## further O atom added to Ru(0001) with an existing O coverage of 7.9 atoms nm⁻², slab area 1.02 × 10⁻¹⁴ cm² per cell
RPBE//rev-vdW-DF2 results
remark: the same calculation in rev-vdW-DF2 missed its lab check on clean surfaces
formation energy (against H2O(g) and H2(g)): 0.74 eV
change in adsorption energy from the clean surface (positive if weaker): 0.92 eV

## Mo(CH3NCH2)(N(CH3)2)3 adsorbed on Mo(110) precovered with 14.3 Si per nm², slab area 1.75 × 10⁻¹⁴ cm² per cell
r2SCAN+rVV10//rev-vdW-DF2 results
remark: the same calculation in rev-vdW-DF2 missed its lab check on clean surfaces; an adsorbed state may be short-lived
formation energy (against Mo(s), CH4(g), NH3(g) and H2(g)): 7.42 eV
change in adsorption energy from the clean surface (positive if weaker): 2.07 eV

## F on O's site in amorphous InGaZnO4 of low density (5.24 g/cm³), at an O site originally bonded to Zn at 1.86 Å, Zn at 1.89 Å, In at 2.05 Å, Fermi level at the conduction band minimum, against ½F2 and ½O2
r²SCAN results
remark: a learned potential made the glass; not checked against measurements; one site in one model; in a larger cell the conduction band may take its electrons; includes a lasting rearrangement of the glass
formation energy (charge -1): 0.48 eV

## CH2OH adsorbed on Rh(211)
r2SCAN+rVV10//rev-vdW-DF2 results
remark: the same calculation in rev-vdW-DF2 missed its lab check; the slab's lower magnetic state isn't used
formation energy (against CH4(g), H2O(g) and H2(g)): 0.53 eV